{"compound": "orthorhombic O4TiV", "space_group": "Cmmm, no. 65", "method": "PBE", "unit cell dimension a [Å]": 6.516, "lattice parameter b [Å]": 6.576, "unit cell dimension c [Å]": 2.903, "calculated density [g/cm3]": 4.346, "nearest-neighbor distance averaged over all atoms [Å]": 1.935, "minimum distance between any two atoms [Å]": 1.926}
{"compound": "rhombohedral bismuth(III) iodide", "system": "2D slab, thickness 1 layer", "method": "vdW-DF", "CBM depth below vacuum [eV]": 3.9}
{"compound": "tetragonal Pt2Si2Th (100)", "space_group": "P4/nmm, no. 129", "system": "8.5 Å slab", "method": "LDA", "remark": "doubtful: it includes the strain energy of another functional's geometry", "surface formation energy [J/m2]": 1.8}
{"compound": "rhombohedral N5Sc3Y2", "space_group": "R-3m, no. 166", "method": "LDA", "unit cell dimension a [Å]": 3.246, "unit cell dimension c [Å]": 39.75}
{"compound": "cubic ordered Ba0.5Sr0.5TiO3", "space_group": "Fm-3m, no. 225", "method": "SCAN", "calculated band gap E_g [eV]": 2.3, "observed": "Ba0.5Sr0.5TiO3 (alloy, Pm-3m): optical gap 3.2 eV (film, spin-coated at 8000 rpm on Si, annealed at 850 C, Tauc plot from reflectance)"}
{"compound": "trigonal Ge2Si3Sn (11-20)", "space_group": "P3m1, no. 156", "system": "4.0 Å film with H-terminated surfaces", "method": "PBEsol", "slab thickness between the outermost non-H nuclei [Å]": 2.195, "minimum interatomic distance excluding H atoms [Å]": 2.348}
{"compound": "B1 magnesium monosulfide (001)", "system": "7.8 Å slab", "method": "HSE06@PBE", "calculated lowest direct band-gap energy E_dir [eV]": 4.191}
{"compound": "FeCoSi2", "space_group": "P21", "system": "(100) surface, 4.4 Å film", "method": "PBEsol", "calculated band gap E_g [eV]": 0.0}
{"compound": "orthorhombic MnSe6Zn5", "space_group": "Pmm2, no. 25", "system": "Se-site Te (TeSe) (site 4 of 4), 1 in every 12 substituted", "method": "PBE", "unit cell dimension a [Å]": 4.083, "lattice parameter b [Å]": 12.32, "unit cell dimension c [Å]": 5.781, "⟨d_NN⟩ (dopant site, 4-fold coordination) [Å]": 2.661, "volume change per atom [%]": 1.809}
{"compound": "orthorhombic CGe3Si2", "space_group": "Imm2, no. 44", "system": "neutral vacant Ge site (VGe) (next to 4 Si), 30-atom host supercell", "method": "PBEsol", "DOS within ~0.4 eV of E_F [states/eV per atom]": 0.098}
{"compound": "cubic RbBr (rubidium bromide)", "space_group": "Pm-3m, no. 221", "system": "(110) facet, 22.4 Å slab", "method": "LDA", "nearest-neighbor distance averaged over all atoms [Å]": 3.425, "slab thickness between the outermost nuclei [Å]": 19.68, "minimum distance between any two atoms [Å]": 3.393}
{"compound": "Si7C", "space_group": "P-4m2", "system": "B substituting for C, 1 in 4", "method": "GFN1-xTB (tight binding)", "DOS within ~0.4 eV of E_F [states/eV per atom]": 0.165}